{"compound": "wurtzite aluminium nitride", "system": "C_N-Hf_Al complex, charge +1, spin 1/2, about C3v symmetry", "method": "r²SCAN on HSE06 geometries", "total aluminum spin population [electrons]": 0.02, "total carbon spin population [electrons]": 0.63, "total hafnium spin population [electrons]": 0.13, "total nitrogen spin population [electrons]": 0.22}